Simulation summary

- SbBPAs in R3m: PBEsol V/N 18.1 Å^3/atom
- Ge₂HfSnO₆ in P4/m: PBE me* 0.36 m₀
- Zn₂Hg₂Se₃Te in Pm, under an applied pressure of 8 GPa: PBEsol V/N 22.3 Å^3/atom
- Ru₄Co intermetallic in R3̄m: PET-OMat-S (machine-learned potential) G_Hill 150.0 GPa, aggregate Young's modulus Y (VRH) 376.3 GPa, C11 496.6 GPa, C12 159.1 GPa, C13 114.8 GPa, C33 523.2 GPa